Computed values

[G0W0@ωB97X-D3(BJ)//ωB97X-D3(BJ)] gaseous TeCl4, name: tellurium tetrachloride (remark: not checked against measurements): vertical ionization energy from occupied level 8 (counted from the HOMO, degenerate levels as one) = 15.6 eV, vertical ionization energy from occupied level 9 (counted from the HOMO, degenerate levels as one) = 20.8 eV, vertical ionization energy from occupied level 10 (counted from the HOMO, degenerate levels as one) = 24.7 eV, vertical ionization energy from occupied level 11 (counted from the HOMO, degenerate levels as one) = 26.2 eV, vertical ionization energy from occupied level 12 (counted from the HOMO, degenerate levels as one) = 27.6 eV